ωB97M-V//PBE0-D3(BJ) run on gaseous RuCl3 finished: energy of the sextet relative to the quartet = 38.8 kJ/mol, energy of the doublet relative to the quartet = 37.7 kJ/mol
GGA-PBEsol run on hexagonal gallium nitride (#186), wurtzite phase, tensile loading in the [21̄1̄0] direction under 8 GPa constant confining pressure, remaining stresses relaxed, stress and strain measured from the hydrostatically compressed state finished: σ_true at 1% tensile strain = 2.87 GPa, σ_true at 2.5% tensile strain = 7.01 GPa, σ_true at 5% tensile strain = 13.4 GPa, σ_true at 7.5% tensile strain = 19.2 GPa, σ_true at 10% tensile strain = 24.2 GPa, σ_true at 12.5% tensile strain = 28.4 GPa
HSE run on (Sr, Sn)-codoped w-AlN with Sr on 12.5% and Sn on 12.5% of cation sites, unstressed single-domain crystal, disorder represented by a single Al₃₆Sr₆Sn₆N₄₈ quasirandom cell (remark: not checked against measurements) finished: stiffness tensor element c11 = 292 GPa, stiffness tensor element c12 = 121 GPa, stiffness tensor element c13 = 99 GPa, stiffness tensor element c33 = 289 GPa, stiffness tensor element c44 = 84 GPa
r²SCAN run on low-density non-crystalline InGaZnO₄ (mass density 5.53 g/cm³), Zn atom (bonded to 4 O; 3.30 Å from the defect) at an O vacancy holding two H (charge 0; as two H on metals; the missing O was bonded to 3 In and 1 Ga; nearest metals Ga at 1.9 Å, In at 2.3 Å, In at 2.4 Å, In at 2.8 Å and In at 3.6 Å) (remark: such values missed their lab check; a learned potential made the glass; includes a lasting rearrangement of the glass) finished: C_Q(⁶⁷Zn) = -20.9 MHz, ηQ = 0.51
HSE06 on r2SCAN geometries run on a-InGaZnO (In:Ga:Zn = 1:3:2), O atom (bonded to 1 In, 1 Ga and 1 Zn; 3.20 Å from the defect) at interstitial H (charge -1; as a hydroxyl; nearest metals Ga at 2.4 Å, Ga at 2.4 Å, In at 2.6 Å, In at 2.6 Å and Ga at 3.0 Å) (remark: such values missed their lab check; a learned potential made the glass; it may ionize in a larger cell; metals trap two of the electrons, and in HSE06 such forms are almost never as stable as charge +1) finished: electric quadrupole coupling constant C_Q of the O-17 nucleus = 5.13 MHz
a collision-limit estimate on r2SCAN-D4//PBE0-D3(BJ) run on gas-phase reaction Si(NMe2)3(OiPr) → Si(NMe2)3 + OiPr (remark: not checked against measurements) finished: upper-bound log10 k(p→∞) at 200 °C, with k in s⁻¹ = -31.5, upper-bound log10 k(p→∞) at 300 °C, with k in s⁻¹ = -22.3, upper-bound log10 k(p→∞) at 400 °C, with k in s⁻¹ = -15.9
r2SCAN+rVV10 run on SiO₂ (amorphous, low density), one H2 molecule, lowest-energy interstitial site of one cell, centre 3.11 Å from the nearest pristine host atom, shortest contact with the host H···O 2.77 Å, static configuration (remark: the glass is a bond-switching model) finished: total Bader charge of the molecule = 0.01 e, molecular bond length = 0.746 Å, maximum atomic displacement of the glass = 0.02 Å, host strain energy = 0.00 eV
rev-vdW-DF2//r2SCAN+rVV10 run on crystalline NiCl₂ (R-3m), etch reaction NiCl2(s) + PEt3(g) → NiCl2(PEt3)(g) (remark: only r2SCAN+rVV10 has a lab check's verdict; a structure isn't fully relaxed; another spin state is close in energy) finished: ΔE_rxn per atom removed (overall reaction) = -0.02 eV